Computed values

Task: estimate the LDA result for cubic Mg<sub>3</sub>BeSe<sub>4</sub> (space group P-43m).
Answer: static dielectric constant 8

Task: estimate the GGA-PBEsol result for orthorhombic Ta<sub>2</sub>CN (space group Cmc2<sub>1</sub>).
Answer: volume 11 Å³ per atom

Task: estimate the r2SCAN+rVV10 result for hexagonal YTeH (space group P-6m2) (-2.4% strain applied along the [0001] axis).
Answer: computed band gap 1.7 eV

Task: estimate the r²SCAN result for hexagonal Hf<sub>2</sub>GeN (space group P6<sub>3</sub>/mmc) (in the Ti<sub>2</sub>GeN lattice).
Answer: density of states within about 0.2 eV of the Fermi level 0.278 states/eV per atom

Task: estimate the GGA-PBEsol result for tetragonal AlB<sub>2</sub>N<sub>3</sub> (space group I-4m2) (under biaxial strain of +0.75% in the (110) plane).
Answer: energy relative to the unstrained cell 1.416 meV/atom and mean in-plane stress, positive in tension 4.232 GPa

Q: What does LDA give for MgCuP (space group P4/nmm)?
A: The shear modulus (Hill average) is 48.17 GPa, the Young's modulus (Hill average) is 125.6 GPa, the elastic constant C11 is 194.2 GPa, the elastic constant C12 is 33.79 GPa, the elastic constant C13 is 82.13 GPa and the elastic constant C33 is 183.1 GPa.

Q: What does SevenNet-0 (machine-learned potential) give for orthorhombic Ba<sub>2</sub>SnF<sub>6</sub> (space group Immm) (remark: without LO-TO splitting)?
A: The highest zone-center phonon is 286 cm⁻¹.

Task: estimate the GGA-PBEsol result for tetragonal Ta<sub>2</sub>W<sub>2</sub>Nb (space group I4mm).
Answer: computed band gap 0.0 eV

Q: What does HSE give for ScNi2B2 (space group C2/c) (on the lattice of YNi2B2)?
A: The density of states within about 0.2 eV of the Fermi level is 0.360 states/eV per atom.

In the lab, unstrained CaMoO4 (scheelite, I41/a) shows a = 5.226, c = 11.43 Å (298 K, X-ray diffraction) and a density of 4.28 g/cm³.
Q: What does r²SCAN give for scheelite-type calcium molybdate (space group I4<sub>1</sub>/a) (under biaxial strain of +3% in the (110) plane)?
A: The lattice constant c is 11.72 Å, the density is 4.113 g/cm³, the mean distance to the nearest neighbour is 1.886 Å, the shortest distance from Mo to its first shell of neighbours is 1.774 Å, the longest distance from Mo to its first shell of neighbours is 1.784 Å and the strain normal to the (110) plane is -2.051 %.

Task: estimate the r²SCAN result for Hf2ZrTi3N6 (space group C2/m) (-0.8% uniaxial strain along [100]).
Answer: volume 11 Å³ per atom

Task: estimate the r²SCAN result for SrZn2Cl6 (space group C2/m).
Answer: highest zone-centre vibration of the computed cell 354.4 cm⁻¹

Task: estimate the GGA-PBEsol result for orthorhombic Mg<sub>2</sub>PtO<sub>4</sub> (space group Cmmm).
Answer: lowest optical phonon at the zone centre (negative if imaginary) 153.5 cm⁻¹, mean electronic relative permittivity 4.338, mean lattice thermal conductivity at 300 K 24.54 W/(m K), mean lattice thermal conductivity at 300 K with a single isotope of each element 25.11 W/(m K) and long-wavelength refractive index (mean over directions) 2.083

Q: What does HSE give for tetragonal AuAlSnS<sub>4</sub> (space group I-4) (in the AgAlSnS<sub>4</sub> lattice)?
A: The computed band gap is 1.9 eV.

Q: What does GGA-PBEsol give for tetragonal Ca<sub>2</sub>SiTe<sub>4</sub> (space group I-42m)?
A: The hole mass (harmonic mean over directions) is 1.028 m_e.

Task: estimate the r²SCAN result for BaCu2O2 (space group I41/amd) (remark: doubtful: the differences between the cells may be largely numerical noise or rounding).
Answer: lowest optical phonon at the zone centre (negative if imaginary) 52.83 cm⁻¹